Simulation summary

Task: estimate the rev-vdW-DF2 result for the reaction Ir(CH2CHCHCH2)(Cp)* → Ir(CH2CHCCH2)(Cp)* + H* on Ir(111).
Answer: TS C···H distance (bond cleavage) 1.50 angstrom, absolute value of the transition-state imaginary frequency, frozen slab 671 cm^-1, net Bader charge of the adsorbate at the transition state 0.19 e and zero-point vibrational energy correction to the forward reaction barrier -0.16 eV

Q: What does rev-vdW-DF2 give for the reaction CH3C* → CH2C* + H* on Ru(10-11)?
A: The TS C···H distance (bond cleavage) is 1.66 angstrom, the absolute value of the transition-state imaginary frequency, frozen slab is 804 cm^-1, the net Bader charge of the adsorbate at the transition state is -0.58 e and the zero-point vibrational energy correction to the forward reaction barrier is -0.13 eV.

Q: What does rev-vdW-DF2 give for *CH3CHCH → *CH3CCH + *H over Rh(211)?
A: The TS C···H distance (bond cleavage) is 1.47 angstrom, the absolute value of the transition-state imaginary frequency, frozen slab is 687 cm^-1, the net Bader charge of the adsorbate at the transition state is -0.26 e and the zero-point vibrational energy correction to the forward reaction barrier is -0.17 eV.

Task: estimate the rev-vdW-DF2 result for the reaction Mo((CH3)3CN)2* → Mo(CH3C(CH2)(CH3)N)((CH3)3CN)* + H* on Mo(111).
Answer: TS C···H distance (bond cleavage) 1.61 angstrom, absolute value of the transition-state imaginary frequency, frozen slab 1140 cm^-1, net Bader charge of the adsorbate at the transition state -1.63 e and zero-point vibrational energy correction to the forward reaction barrier -0.20 eV